DFT results

[RPBE at r2SCAN's lattice] wurtzite AlN (P63mc), Hf on Al's site next to O on N's site, charge -2, C1 symmetry: length of the shortest O–Al bond at the defect center in a supercell of 72 lattice sites with single-k-point sampling = 1.797 Å